MnCoFe4O8 in F-43m / DFT (PBEsol) (remark: doubtful: it includes the strain energy of another functional's geometry) / mixing enthalpy with respect to Fd-3m CoFe2O4 and Fd-3m MnFe2O4 -36.06 meV per atom